At the GGA-PBEsol level, alpha-quartz-type CO2 (9 GPa) shows an enthalpy difference with respect to the P6222 structure of -206.6 meV per atom.
At the r2SCAN+D3(BJ) level, GeO2 (space group P41212) (6 GPa) (remark: doubtful: it includes the strain energy of another functional's geometry) shows an enthalpy difference with respect to the P6222 structure of -194.8 meV per atom.
According to PET-OMAD-S (machine-learned potential), rutile SnO2 (space group P42/mnm) (6 GPa) has an enthalpy difference with respect to the P6222 structure of -820.5 meV per atom.